Computed values

GGA-PBEsol predicts that V6MoRh in Cmmm has a formation enthalpy of -0.21 eV/atom.
PBEsol+SOC predicts that Cs2KAg3C6 in C2/m (remark: doubtful: it includes the strain energy of another functional's geometry) has a formation enthalpy of 0.44 eV/atom.
OFR2 gives La2PtGa in Amm2, orthorhombic a formation enthalpy of -0.89 eV/atom.
HSE predicts that TaMoCo6 in P-6m2, hexagonal (remark: doubtful: it includes the strain energy of another functional's geometry) has a formation enthalpy of 0.44 eV/atom.
GGA-PBEsol predicts that Ag3BiSe4 in C2/m, monoclinic has a formation enthalpy of -0.13 eV/atom.
PET-MAD-S 1.6 (machine-learned potential) predicts that MgAg2SnSe4 in I-4, tetragonal has a formation enthalpy of -0.59 eV/atom.
GGA-PBEsol gives Hf4RhGa in P4/mmm, tetragonal a formation enthalpy of -0.48 eV/atom.
PET-OMat-S (machine-learned potential) predicts that ZrIr2Ga in I4/mmm has a formation enthalpy of -0.76 eV/atom.
r²SCAN gives InGaNSb in Pmn2_1, orthorhombic a formation enthalpy of -0.12 eV/atom.
MS-B86bl predicts that La2PtCuN in P4/mmm has a formation enthalpy of -0.77 eV/atom.
LDA gives BaB2GeO6 in R-3 (remark: doubtful: it includes the strain energy of another functional's geometry) a formation enthalpy of -2.69 eV/atom.
GGA-PBEsol gives KNa2H3 in Immm, orthorhombic a formation enthalpy of -0.19 eV/atom.